With r2SCAN, we obtain for SrBiFeSnO₆ (R3) (remark: not the ground state) a calculated electronic band gap of 1.5 eV.
Calculations on Cu2HgSnSSe3 (Cm) (-0.5% uniaxial strain along [001]) with HSE06 yield a calculated electronic band gap of 0.5 eV.
Calculations on HfZrAg (I4mm) with HSE06 yield a calculated electronic band gap of 0.0 eV.
Calculations on Rb₂O₈IBr (I4̄m2) (pressure: 7.5 GPa) with HSEsol yield a calculated electronic band gap of 4.6 eV.